Calculated properties

Q: What does DFT-r2SCAN give for IrP (iridium phosphide) (Pnma, #62)?
A: The formation energy is -0.45 eV per atom.